{"formula": "InGaZnO4 glass", "case": "reaction Zn-O + HF → Zn-F + H-O of one molecule with one Zn-O bond, at one 2 Å bond picked for a low transition state, with the attacked Zn bonded to 4 O, and the leaving O to 1 Ga, 2 Zn and 1 In at angles of 111°, 120° and 122° to the bond, in the product", "xc": "r²SCAN+rVV10", "remark": "a learned potential made the glass; other bonds change too; the molecule falls apart with no barrier", "net atomic charge on the attacked Zn (Bader) [e]": 1.31, "Bader effective charge of the departing O atom [e]": -1.32, "Bader charge of the molecule-derived F [e]": -0.81, "Bader charge on the transferred H atom [e]": 0.67}